{"compound": "amorphous MoO3 with 4.1 OH per nm² (a model of molybdenum's native oxide) versus amorphous Si3N4 with 4.3 NH2 and 4.3 NH per nm²", "system": "initial uptake of MoF6 with no inhibitor, at 10 Pa precursor", "method": "transition-state theory on HSE06-D3(BJ)//r2SCAN+rVV10 (no better than guessing on published processes)", "remark": "r2SCAN+rVV10 missed its lab check on sticking probabilities; first steps on ideal surfaces, not a film's selectivity; one patch of a glass that a learned potential made; the limits are for a further step that takes 1 s or no time; the slab has a lower form; this approach missed its lab check on selectivity; uptake on oxidised Mo is rough", "lower bound of log10 of the oxidized-Mo-to-Si3N4 uptake-rate ratio at 250 °C": -11.2, "lower bound of log10 of the oxidized-Mo-to-Si3N4 uptake-rate ratio at 400 °C": -8.4, "lower bound of log10 of the oxidized-Mo-to-Si3N4 uptake-rate ratio at 550 °C": -6.6, "log10(rox-Mo/r_Si3N4) upper bound (250 °C)": -6.5, "log10(rox-Mo/r_Si3N4) upper bound (400 °C)": -4.6, "log10(rox-Mo/r_Si3N4) upper bound (550 °C)": -3.3}